DFT results

AlN, layered hexagonal, buckling suppressed by constraint, cation-site dopants Zn (8.33%) and Si (8.33%), film constrained in plane to the (0001) net of the wurtzite phase, equibiaxial strain +2%, alloy modeled by one Al40Zn4Si4N48 SQS
functional: r2SCAN+rVV10
effective coordination number (ECN) of Al: 3.9
average bond length lav of Al: 1.868 Å
effective coordination number (ECN) of Zn: 3.7
average bond length lav of Zn: 1.947 Å
effective coordination number (ECN) of Si: 3.9
average bond length lav of Si: 1.777 Å